Calculated properties

When the (001) surface of Cu (Fm-3m) is measured, the work function is 4.59 eV (fcc, single crystal, (001) face). Calculations on the (001) face of Cu (d_slab = 10.9 Å) with DFT-PBEsol yield a work function φ of 4.61 eV. Calculations on the (110) face of IrCoCdSi (P4mm) (d_slab = 4.0 Å) with DFT (r2SCAN) yield a work function φ of 4.63 eV. With optB88-vdW, we obtain for the (100) face of Ti5NbN6 (C2/m) (d_slab = 13.5 Å) a work function φ of 3.57 eV. Calculations on the (11-20) face of Li2Zn (R3m) (d_slab = 10.0 Å) with DFT-PBEsol yield a work function φ of 2.84 eV. With DFT-PBE, we obtain for the (11-20) face of VGe2Sb (R3m) (d_slab = 5.4 Å) a work function φ of 4.21 eV. Calculations on the (110) face of CuAu-type NaBi (d_slab = 9.6 Å) with PBE+D3 yield a work function φ of 3.05 eV. With DFT (LDA), we obtain for a freestanding sheet of TiCrCl6 (R3) (2L) a work function φ of 5.43 eV. Calculations on a neutral Ba monovacancy in a sheet of BaSnF4 (supercell of 24 atoms) with DFT-PBEsol (remark: doubtful) yield a work function φ of 5.32 eV. Experiment gives ZrN (Fm-3m) a work function of 3.9 eV. With DFT (r2SCAN), we obtain for the (110) face of cubic ZrN (d_slab = 19.3 Å) a work function φ of 2.78 eV. With DFT-PBEsol, we obtain for the (11-20) surface of Ti2CN (R-3m) (6.0 Å film) a work function φ of 3.79 eV. Calculations on the (010) face of NbV (Cmmm) (d_slab = 13.9 Å) with DFT-PBEsol yield a work function φ of 4.10 eV. Experiment gives WC (P-6m2) a work function of 3.6 eV (Richardson value, A = 2.7 A/cm2K2, thermionic emission). With DFT-PBE, we obtain for the (10-10) surface of WC (P63/mmc) (7.6 Å film) a work function φ of 4.73 eV.